First-principles data

[r²SCAN] sodium hexafluorohafnate(IV) (Na2HfF6) in P-31m: E_form = -3.65 eV per atom
[r²SCAN] La3Rh4Zn4 in Immm: E_form = -0.63 eV per atom
[r²SCAN+rVV10] Ag2SnTe2S in Cmc21: E_form = -0.16 eV per atom
[r²SCAN] aluminium orthophosphate (AlPO4) in P-43m: E_form = -2.59 eV per atom [measured: AlPO4 (phase not stated): formation enthalpy -1733 kJ/mol, or -2.994 eV/atom (298 K)]
[r²SCAN+rVV10] MgW2CoP4 in P-6m2: E_form = -0.54 eV per atom
[r²SCAN+U] MgCd2FeSn2O8 in C2: E_form = -1.89 eV per atom
[r²SCAN] Ba3GaTiN4 in P-1: E_form = -0.97 eV per atom
[r²SCAN+U] Ni3SiO5 in R-3m: E_form = -1.71 eV per atom
[GGA-PBEsol] Mn2Fe5Be6 in R-3m: E_form = -0.13 eV per atom
[r²SCAN] La3Co2C3 in P1: E_form = 0.01 eV per atom
[r²SCAN] La2O3 in R-3c: E_form = -3.63 eV per atom [measured: La2O3 (A-type hexagonal, P-3m1): formation enthalpy -1793.7 kJ/mol, or -3.7181 eV/atom]
[r²SCAN] V4ZnSi3 in I4/mcm: E_form = -0.34 eV per atom
[HSE06] Cu3O2(O2) in P-1: E_form = -0.47 eV per atom
[HSE06] Ra2SiO4 in Pnma: E_form = -2.97 eV per atom
[r²SCAN] FeOsO4 in P21212: E_form = -1.37 eV per atom
[r²SCAN+rVV10] YRuGaSb3 in P4/nmm, nonmagnetic calculation: E_form = -0.54 eV per atom